Computed values

B2 ScIr (Pm-3m) was studied in RPA on RPBE's orbitals, for r2SCAN's lowest face, where its E$_{surf}$ (RPA) equals 2.42 J/m².

Within r2SCAN+rVV10, Bi$_{4}$InSe$_{5}$S$_{2}$ (C2/m) is found to have an E$_{f}$ of -0.43 eV/atom.

Zn$_{8}$In$_{7}$BP$_{8}$S$_{8}$(-412) (P1) was studied in r²SCAN, where its E$_{surf}$ equals 0.60 J/m².

Mn$_{2}$FeB$_{2}$ (P4/mbm) was studied in r²SCAN, where its ρ equals 6.97 g/cm3, its E$_{hull}$ (compound itself excluded from the hull) equals 34 meV/atom, its cohesion energy equals 5.03 eV/atom and its total DOS at the Fermi energy equals 0.52 per eV per atom.

Titanium substituting for tin in dicalcium stannate (Pbam) was studied in r2SCAN, against HSE06's band edges, where its donor transition level below the conduction band minimum equals 3.65 eV, its E$_{A}$ − E$_{V}$ equals 4.42 eV and its distance of the deepest charge transition level from the closer band edge equals 0.85 eV.

Within HSE, Zn$_{2}$In$_{2}$O$_{5}$ (R3m) is found to have a calculated band gap of 2.46 eV. Measurements on Zn2In2O5 (phase not stated) find a band gap of 2.9 eV (3.6e+20 carriers per cm³).

Within HSE, CuPt-ordered Ga$_{0.5}$Al$_{0.5}$As (R3m) is found to have a HSE06 hole complexity factor of 1.4, a HSE06 hole effective mass along the lightest direction of 0.43 m_e, a HSE06 hole effective mass along the heaviest direction of 0.57 m_e, a minimum same-k energy spacing between the topmost valence band and the next near the valence band maximum in HSE06 of 0.02 eV, an assured valence-band Fermi surface complexity factor N$_{v}$*K* from HSE06 of 1.4 and an assured valence-band density of states effective mass at the HSE06 level of 0.59 m_e.

Within RPA on RPBE's orbitals, for r2SCAN's lowest face, TaWB2 (Amm2) is found to have an E$_{surf}$ (RPA) of 3.07 J/m².